With r²SCAN, we obtain for LaYMg2 in Fm-3m a reflectance (λ = 450 nm) of 52 %, a reflectance (λ = 550 nm) of 57 %, a reflectance (λ = 633 nm) of 55 % and a reflectance (λ = 650 nm) of 55 %. Calculations on La2Pd4Si3P in P4mm with r²SCAN yield a reflectance (λ = 450 nm) of 41 %, a reflectance (λ = 550 nm) of 43 %, a reflectance (λ = 633 nm) of 45 % and a reflectance (λ = 650 nm) of 46 %. With r2SCAN+rVV10, we obtain for La4SiAsTe2 in P2/m a reflectance (λ = 450 nm) of 33 %, a reflectance (λ = 550 nm) of 30 %, a reflectance (λ = 633 nm) of 27 % and a reflectance (λ = 650 nm) of 27 %. With r²SCAN, we obtain for AgNbS2 in P63/mmc a reflectance (λ = 450 nm) of 31 %, a reflectance (λ = 550 nm) of 34 %, a reflectance (λ = 633 nm) of 42 % and a reflectance (λ = 650 nm) of 43 %. Calculations on Y3Cu2Zn in P4/mmm with r²SCAN yield a reflectance (λ = 450 nm) of 36 %, a reflectance (λ = 550 nm) of 44 %, a reflectance (λ = 633 nm) of 44 % and a reflectance (λ = 650 nm) of 45 %. Calculations on Sr2IrAl in R3m with r2SCAN+rVV10 yield a reflectance (λ = 450 nm) of 50 %, a reflectance (λ = 550 nm) of 41 %, a reflectance (λ = 633 nm) of 42 % and a reflectance (λ = 650 nm) of 41 %. Calculations on Sr3In7Ga2 in Cmmm with r²SCAN yield a reflectance (λ = 450 nm) of 61 %, a reflectance (λ = 550 nm) of 64 %, a reflectance (λ = 633 nm) of 62 % and a reflectance (λ = 650 nm) of 62 %. Calculations on V6MoRu in Amm2 with r²SCAN yield a reflectance (λ = 450 nm) of 57 %, a reflectance (λ = 550 nm) of 61 %, a reflectance (λ = 633 nm) of 62 % and a reflectance (λ = 650 nm) of 63 %. With r²SCAN, we obtain for NbWMo in Fmm2 a reflectance (λ = 450 nm) of 59 %, a reflectance (λ = 550 nm) of 57 %, a reflectance (λ = 633 nm) of 61 % and a reflectance (λ = 650 nm) of 61 %. Calculations on GdPt2Si2 in P4/nmm with r²SCAN yield a reflectance (λ = 450 nm) of 38 %, a reflectance (λ = 550 nm) of 46 %, a reflectance (λ = 633 nm) of 49 % and a reflectance (λ = 650 nm) of 50 %. With r²SCAN, we obtain for LaPd3Zn2 in P6/mmm a reflectance (λ = 450 nm) of 58 %, a reflectance (λ = 550 nm) of 55 %, a reflectance (λ = 633 nm) of 58 % and a reflectance (λ = 650 nm) of 59 %. Calculations on Y2Cu3AgGa4 in P-4m2 with r²SCAN yield a reflectance (λ = 450 nm) of 49 %, a reflectance (λ = 550 nm) of 51 %, a reflectance (λ = 633 nm) of 68 % and a reflectance (λ = 650 nm) of 69 %. Calculations on VMoCoPt in Pmmm with r²SCAN yield a reflectance (λ = 450 nm) of 63 %, a reflectance (λ = 550 nm) of 62 %, a reflectance (λ = 633 nm) of 62 % and a reflectance (λ = 650 nm) of 63 %. Calculations on Ca2Ga3Al5 in Ibam with r²SCAN yield a reflectance (λ = 450 nm) of 63 %, a reflectance (λ = 550 nm) of 60 %, a reflectance (λ = 633 nm) of 58 % and a reflectance (λ = 650 nm) of 57 %. With r2SCAN+rVV10, we obtain for Y2SeBr2 in R-3m a reflectance (λ = 450 nm) of 56 %, a reflectance (λ = 550 nm) of 32 %, a reflectance (λ = 633 nm) of 39 % and a reflectance (λ = 650 nm) of 41 %. Calculations on ZnIn3 in Pnma with r²SCAN yield a reflectance (λ = 450 nm) of 87 %, a reflectance (λ = 550 nm) of 88 %, a reflectance (λ = 633 nm) of 88 % and a reflectance (λ = 650 nm) of 88 %. Calculations on Mg4In7Sn in P-1 with r²SCAN yield a reflectance (λ = 450 nm) of 89 %, a reflectance (λ = 550 nm) of 88 %, a reflectance (λ = 633 nm) of 87 % and a reflectance (λ = 650 nm) of 87 %. Calculations on V2MoRu in P4/mmm with r²SCAN yield a reflectance (λ = 450 nm) of 59 %, a reflectance (λ = 550 nm) of 60 %, a reflectance (λ = 633 nm) of 64 % and a reflectance (λ = 650 nm) of 64 %. Calculations on Sc2Pt5Au in Pbam with r²SCAN yield a reflectance (λ = 450 nm) of 68 %, a reflectance (λ = 550 nm) of 64 %, a reflectance (λ = 633 nm) of 61 % and a reflectance (λ = 650 nm) of 59 %. Calculations on Nb3Cr2Ru in P4/mmm with r²SCAN yield a reflectance (λ = 450 nm) of 59 %, a reflectance (λ = 550 nm) of 61 %, a reflectance (λ = 633 nm) of 60 % and a reflectance (λ = 650 nm) of 59 %. Calculations on Ag4SnTe5 in I4/m with r2SCAN+rVV10 yield a reflectance (λ = 450 nm) of 32 %, a reflectance (λ = 550 nm) of 45 %, a reflectance (λ = 633 nm) of 53 % and a reflectance (λ = 650 nm) of 53 %. With r²SCAN, we obtain for SrLa2In9 in P4/mmm a reflectance (λ = 450 nm) of 72 %, a reflectance (λ = 550 nm) of 77 %, a reflectance (λ = 633 nm) of 77 % and a reflectance (λ = 650 nm) of 77 %. Calculations on Rh2VSn in I4/mmm with r²SCAN yield a reflectance (λ = 450 nm) of 52 %, a reflectance (λ = 550 nm) of 47 %, a reflectance (λ = 633 nm) of 50 % and a reflectance (λ = 650 nm) of 51 %. With r²SCAN, we obtain for Ti2W2Rh in I4/mmm a reflectance (λ = 450 nm) of 56 %, a reflectance (λ = 550 nm) of 60 %, a reflectance (λ = 633 nm) of 61 % and a reflectance (λ = 650 nm) of 61 %. Calculations on Ir2Sn3 in C2/c with r²SCAN yield a reflectance (λ = 450 nm) of 45 %, a reflectance (λ = 550 nm) of 48 %, a reflectance (λ = 633 nm) of 47 % and a reflectance (λ = 650 nm) of 47 %. With r²SCAN, we obtain for Ba2Au3ZnGe4 in P-4m2 a reflectance (λ = 450 nm) of 48 %, a reflectance (λ = 550 nm) of 46 %, a reflectance (λ = 633 nm) of 49 % and a reflectance (λ = 650 nm) of 51 %. With r2SCAN+rVV10, we obtain for Ge2Te2S in Cmc21 a reflectance (λ = 450 nm) of 53 %, a reflectance (λ = 550 nm) of 45 %, a reflectance (λ = 633 nm) of 45 % and a reflectance (λ = 650 nm) of 45 %. Calculations on La2Pt2Ag3 in C2/m with r²SCAN yield a reflectance (λ = 450 nm) of 41 %, a reflectance (λ = 550 nm) of 43 %, a reflectance (λ = 633 nm) of 48 % and a reflectance (λ = 650 nm) of 48 %. With r²SCAN, we obtain for Sc8GeSe4S3 in R-3m a reflectance (λ = 450 nm) of 27 %, a reflectance (λ = 550 nm) of 31 %, a reflectance (λ = 633 nm) of 31 % and a reflectance (λ = 650 nm) of 32 %. With r²SCAN, we obtain for Hf3ZrSi4 in Pm a reflectance (λ = 450 nm) of 43 %, a reflectance (λ = 550 nm) of 49 %, a reflectance (λ = 633 nm) of 53 % and a reflectance (λ = 650 nm) of 54 %. Calculations on La2PdPt in P21/m with r²SCAN yield a reflectance (λ = 450 nm) of 43 %, a reflectance (λ = 550 nm) of 44 %, a reflectance (λ = 633 nm) of 48 % and a reflectance (λ = 650 nm) of 49 %. Calculations on Y8SiTe3Se3 in R-3m with r2SCAN+rVV10 yield a reflectance (λ = 450 nm) of 26 %, a reflectance (λ = 550 nm) of 32 %, a reflectance (λ = 633 nm) of 40 % and a reflectance (λ = 650 nm) of 40 %.